{"formula": "gaseous MoF5(NHtBu)⁻", "case": "doublet, anion of: (tert-butylamido)pentafluoromolybdenum", "xc": "ωB97X-D3(BJ)", "∠(F–Mo–N)_max [degrees]": 176}
{"formula": "gaseous MoF5(NHtBu)", "case": "name: (tert-butylamido)pentafluoromolybdenum", "xc": "ωB97X-D3(BJ)", "∠(F–Mo–N)_max [degrees]": 164}